Computed values

formula; case; theory; remark; result
benzaldehyde adsorbed on amorphous SiO2 with 4.1 F per nm²; 0.69 intact molecules per nm²; r2SCAN+rVV10; "one small patch, and a learned potential made the glass; the surface is metastable, as it has a lower form"; "Bader charge on the adsorbate (net, positive for electron loss) 0.02 e; adsorption-induced vacuum level shift -0.52 eV"
SiH3(NEt2) adsorbed on bare TiN(100); 0.86 intact molecules per nm²; r2SCAN+rVV10; -; "Bader charge on the adsorbate (net, positive for electron loss) 0.09 e; adsorbate-induced work function change -0.13 eV"
SiMe3(OEt) adsorbed on Si(100)-(2×1), with one H on each dimer atom; 0.85 intact molecules per nm²; r2SCAN+rVV10; -; "Bader charge on the adsorbate (net, positive for electron loss) -0.02 e; adsorption-induced vacuum level shift -0.15 eV"
HCOO/Ru(0001) with 1.3 preadsorbed C6H5C2H5 per nm²; 1.59 nm² cell, PhEt: ethylbenzene; rev-vdW-DF2; -; "Bader charge on the adsorbate (net) -0.65 e; change in work function due to adsorption -0.09 eV; maximum harmonic vibrational wavenumber of the adsorbate 2918 1/cm"
Cu(111) with adsorbed CF3I and no other surface species or termination layer; 1.14 intact molecules per nm²; r2SCAN+rVV10; -; "Bader charge on the adsorbate (net, positive for electron loss) -0.09 e; adsorbate-induced work function change -0.34 eV"
CHCHCHCHCH adsorbed on Si-terminated C49-TiSi2(021) (axes a < c < b); -; rev-vdW-DF2; -; "Bader charge on the adsorbate (net) -1.94 e; ΔWF on adsorption, 1.36 nm² per adsorbate -0.41 eV; maximum harmonic vibrational wavenumber of the adsorbate 3063 1/cm"
adsorbed AlHI on Mo(110); -; rev-vdW-DF2; "an adsorbate has partly split; some starts fell apart, so it may be short-lived"; "Bader charge on the adsorbate (net) -0.29 e; ΔWF on adsorption, 1.12 nm² per adsorbate -0.43 eV; maximum harmonic vibrational wavenumber of the adsorbate 1315 1/cm"
CHCCHCHCHC adsorbate on Ru/Si-terminated RuSi(110) in the CsCl structure; -; rev-vdW-DF2; -; "Bader charge on the adsorbate (net) -1.84 e; ΔWF on adsorption, 0.97 nm² per adsorbate -0.63 eV; maximum harmonic vibrational wavenumber of the adsorbate 3078 1/cm"
H2O on Si-terminated CoSi2(111) with 10.8 O atoms per nm² preadsorbed; cell cross-section 1.12 nm^2; rev-vdW-DF2; "the surface itself rearranges; the layer rearranges into a lower form than its reference; the layer has a lower arrangement that the search missed; may include a further rebuilding of the surface"; "Bader charge on the adsorbate (net) 0.04 e; change in work function due to adsorption -1.49 eV; maximum harmonic vibrational wavenumber of the adsorbate 3640 1/cm"
Si2Cl6 adsorbed on hydroxylated α-Al2O3(0001), with 15.3 bridging OH per nm²; coverage 0.73 per nm², intact; r2SCAN+rVV10; "partly dissociated, with a bond stretched by over 18%; a bond of the surface opens"; "Bader charge on the adsorbate (net, positive for electron loss) 0.03 e; adsorption-induced vacuum level shift 1.72 eV"
Ir(EtCp)(chd) adsorbed on Ir(211) precovered with 7.7 O per nm²; 1.82 nm² cell, chd: 1,3-cyclohexadiene; rev-vdW-DF2; -; "Bader charge on the adsorbate (net) 0.68 e; change in work function due to adsorption -1.70 eV; maximum harmonic vibrational wavenumber of the adsorbate 3144 1/cm"
Mo(CO) adsorbed on Si-terminated tetragonal MoSi2(112); -; rev-vdW-DF2; -; "Bader charge on the adsorbate (net) -0.02 e; ΔWF on adsorption, 1.24 nm² per adsorbate 0.17 eV; maximum harmonic vibrational wavenumber of the adsorbate 1925 1/cm"
Ir(EtCp) adsorbed on Si-terminated IrSi(011) (axes b < a < c); -; rev-vdW-DF2; -; "Bader charge on the adsorbate (net) -0.41 e; ΔWF on adsorption, 1.57 nm² per adsorbate -0.77 eV; maximum harmonic vibrational wavenumber of the adsorbate 3158 1/cm"
cyclo[CCHCHCHCHCH]* on W(110); -; rev-vdW-DF2; -; "Bader charge on the adsorbate (net) -1.16 e; ΔWF on adsorption, 1.14 nm² per adsorbate -0.59 eV; maximum harmonic vibrational wavenumber of the adsorbate 3060 1/cm"
CF2 adsorbate on non-crystalline HfO2 with an areal density of 6.7 OH groups per nm²; 0.84 intact molecules per nm²; r2SCAN+rVV10; "partly dissociated, with a bond stretched by over 18%; one small patch, and a learned potential made the glass; at best metastable, as a reacted form is lower in r2SCAN+rVV10; a bond of the surface opens"; "Bader charge on the adsorbate (net, positive for electron loss) -0.12 e; adsorption-induced vacuum level shift 0.34 eV"
atomic O adsorbed on Ni/Si-terminated NiSi(111) precovered with 10.4 O per nm²; 1.16 nm² cell; rev-vdW-DF2; "the surface itself rearranges; the layer rearranges into a lower form than its reference; the layer has a lower arrangement that the search missed; the search may have missed a lower arrangement of the layer; may include a further rebuilding of the surface"; "Bader charge on the adsorbate (net) -1.62 e; change in work function due to adsorption 0.00 eV; maximum harmonic vibrational wavenumber of the adsorbate 926 1/cm"
adsorbed Ta(NH)Cl4 species on the N-terminated (10-11) facet of ε-phase TaN; -; rev-vdW-DF2; "a bond is so stretched that an adsorbate may be little more than its pieces; some starts fell apart, so it may be short-lived"; "Bader charge on the adsorbate (net) -1.36 e; ΔWF on adsorption, 1.12 nm² per adsorbate 0.78 eV; maximum harmonic vibrational wavenumber of the adsorbate 3338 1/cm"
SnCl4/hydroxylated m-ZrO2(-111), bridging OH density 4.5 nm⁻²; 0.75 intact molecules per nm²; r2SCAN+rVV10; a bond of the surface opens; "Bader charge on the adsorbate (net, positive for electron loss) -0.22 e; adsorption-induced vacuum level shift 1.08 eV"
TiBr4 adsorbed on the hydroxylated anatase TiO2 (001) surface (4.7 terminal OH nm⁻²); 0.78 intact molecules per nm²; r2SCAN+rVV10; the real surface's reconstruction is left out; "Bader charge on the adsorbate (net, positive for electron loss) -0.10 e; adsorption-induced vacuum level shift 0.24 eV"
OH on Rh(111) with 9.9 preadsorbed CO per nm²; cell cross-section 1.01 nm^2; rev-vdW-DF2; -; "Bader charge on the adsorbate (net) -0.42 e; change in work function due to adsorption -0.33 eV; maximum harmonic vibrational wavenumber of the adsorbate 3552 1/cm"